With r²SCAN+D3(BJ)-ATM+SOC, we obtain for CuPtBiS3 (P212121) (remark: doubtful: it includes the strain energy of another functional's geometry) a formation energy of -0.47 eV per atom.

Calculations on intermetallic MnCoPt2Ni2(110) surface (P2/m) (13.7 Å film) with GGA-PBEsol yield a work function of 5.02 eV.

Calculations on Bi5O14Sb3 (P-1) with r²SCAN (remark: doubtful) yield a hole mass (harmonic mean over directions) of 2.144 m_e.

Calculations on S_Sb (site 2 of 3) in indium gallium antimonide In4Ga3Sb7 (R3) (1 in 14) with optB88-vdW (remark: doubtful: it includes the strain energy of another functional's geometry) yield a substitution energy of -0.84 eV.

With v2-sregTM, we obtain for intermetallic ZrTiAg(110) surface (I4mm) (8.7 Å film) a density of states within about 0.2 eV of the Fermi level of 1.357 states/eV per atom.

Calculations on Ti3Nb3Ir2 (Pmm2) with r²SCAN yield a density of states within about 0.4 eV of the Fermi level of 0.836 states/eV per atom.

Calculations on the (100) facet of gold tin arsenide AuSnAs (C2) (10.0 Å film) with GGA-PBEsol yield a work function of 4.88 eV.

Calculations on the (010) facet of vanadium ruthenium oxide VRuO3 (P-1) (8.5 Å film) with GGA-PBEsol yield a net magnetic moment of 0.03 μB per atom.

With r²SCAN+rVV10+SOC, we obtain for Sn2PtSe6 (P-31m) a volume of 25.2 Å³ per atom.

With GGA-PBEsol, we obtain for hexagonal Br3La(0001) surface (11.1 Å film) an electron affinity of 3.42 eV.

With GGA-PBEsol, we obtain for intermetallic Ba4PdCuZn2 (P-6m2) a lowest optical phonon at the zone centre (negative if imaginary) of 13.51 cm⁻¹.

With LDA, we obtain for Re_U in SbTeU (P4/nmm) (1 in 8) (remark: doubtful: it includes the strain energy of another functional's geometry) a substitution energy of 3.53 eV.